Simulation summary

Th₂As₂Se (P3̄m1, #164) / SevenNet-0 (machine-learned potential) / arithmetic mean of the Voigt and Reuss shear moduli 14.70 GPa / Young's modulus (Voigt–Reuss–Hill average) 41.72 GPa / C11 98.93 GPa / C12 83.54 GPa / C13 61.71 GPa / C33 167.4 GPa